First-principles data

Q: What does PET-MAD-S 1.6 (machine-learned potential) give for AgAl3 (Pm-3m)?
A: The formation energy is 0.01 eV per atom.

Task: estimate the MS2 result for NaLaHfSnO$_6$ (I$\bar{4}$) (uniaxially strained by -1.6% along [110]).
Answer: electron band mass 0.67 mₑ

Q: What does PBEsol give for InBPSb (R3m)?
A: The electron band mass is 0.32 mₑ.

Task: estimate the GFN1-xTB (tight binding) result for W3MoS2Se6 (Pm) (+1.5% uniaxial strain along [010]).
Answer: volume per atom 18.7 Å³ per atom

Task: estimate the r2SCAN result for WVC$_2$ (Pmm2) ([001]–[100] shear strain: +3.6%).
Answer: mean NN distance 2.115 Å, shortest center-to-vertex distance in the W coordination polyhedron 2.139 Å and distance from W to its farthest first-shell neighbor 2.196 Å

Q: What does PBE give for ordered PdSi$_{0.25}$Ge$_{0.75}$ (Pm)?
A: The volume per atom is 16.4 Å³ per atom.

Q: What does PBE give for MnCo$_3$ (P4/mmm)?
A: The computed electronic band gap is 0.00 eV.

Q: What does r2SCAN give for ordered W$_{0.5}$Mo$_{0.5}$O$_3$ (P4mm)?
A: The volume per atom is 14.1 Å³ per atom.

Task: estimate the rev-vdW-DF2 result for GeBiSb3Te7 (P3m1) (-1.6% uniaxial strain along [1-100]).
Answer: unit cell dimension a 4.279 Å, cell length c 23.83 Å, density 6.701 g cm⁻³, mean NN distance 3.029 Å, shortest center-to-vertex distance in the Sb coordination polyhedron 3.011 Å and distance from Sb to its farthest first-shell neighbor 3.195 Å

Q: What does CHGNet 0.3.0 (machine-learned potential) give for MnRuO3 (R3c) (+2% biaxial strain in the (0001) plane)?
A: The volume per atom is 11.1 Å³ per atom.

Task: estimate the MACE-MPA-0 (machine-learned potential) result for IrPt$_2$PdSi$_4$ (Pm).
Answer: min. optical phonon freq. at Γ (imag. as negative) 50.40 cm^-1

Q: What does PBEsol give for InScO3 (P63/mmc)?
A: The volume per atom is 12.7 Å³ per atom.

Q: What does PBE+D3(BJ) give for TaSn$_3$Se$_8$ (P2/m) ((010) in-plane biaxial strain of +0.5%)?
A: The mean density of states in a window of roughly ±0.4 eV centred on E$_F$ is 0.240 states/eV per atom, the strain energy E$_s$ is 0.318 meV atom⁻¹ and the mean in-plane stress σ$_∥$ (positive = tensile) is 0.412 GPa.

Q: What does WC give for BiSbAs$_2$O$_{10}$ (P$\bar{1}$) ((100) in-plane biaxial strain of +1%) (remark: doubtful)?
A: The hole conductivity effective mass (directional harmonic mean) is 2.893 mₑ.

Task: estimate the HSEsol result for calcite-type ScBO3 (R-3c).
Answer: computed minimum direct band gap 6.319 eV

Q: What does PBE give for MgCdPb$_2$O$_4$ (Pm)?
A: The unit cell dimension a is 5.388 Å, the b lattice parameter is 3.564 Å, the cell length c is 8.309 Å, the density is 6.490 g cm⁻³, the mean NN distance is 2.104 Å and the lattice parameter β (conventional cell) is 99.50 degrees.

Q: What does r2SCAN give for Na$_3$Bi$_2$ (C2/c) (remark: doubtful)?
A: The mean density of states in a window of roughly ±0.2 eV centred on E$_F$ is 0.283 states/eV per atom.

Q: What does LDA give for tetragonal ZrO$_2$ (ε$_{biax}$ = -4.5% in the (100) plane, all other strains zero) (remark: doubtful)?
A: The hole conductivity effective mass (directional harmonic mean) is 1.025 mₑ.

Task: estimate the PBEsol result for LaAlO$_3$ (P3m1).
Answer: hole conductivity effective mass (directional harmonic mean) 1.176 mₑ

Q: What does PBEsol give for a 2D form of FeS (using the FeSe cell parameters) (remark: doubtful)?
A: The mean density of states in a window of roughly ±0.2 eV centred on E$_F$ is 0.505 states/eV per atom.

Task: estimate the PET-OMat-S (machine-learned potential) result for ordered In$_{0.5}$Ga$_{0.5}$N (P3m1) ((10$\bar{1}$0) in-plane biaxial strain of -1%).
Answer: volume per atom 13.7 Å³ per atom

Experimentally, RbI (Fm-3m) has a melting point of 911 K.
Task: estimate the r2SCAN result for rock-salt RbI (Fm-3m).
Answer: melting temperature 820.7 K

Task: estimate the HSE06@PBE result for CdZn3SeTe3 (P3m1) (at 3 GPa).
Answer: computed electronic band gap 1.07 eV

Q: What does PET-OMat-S+D3(BJ) (machine-learned potential) give for HfZrSnSe$_6$ (P3m1) ((0001) in-plane biaxial strain of -1%)?
A: The volume per atom is 24.5 Å³ per atom.